Compound; Symmetry; Theory; Volume [Å³/atom]
tetragonal Sr2In; I4/mmm; r2SCAN; 41.0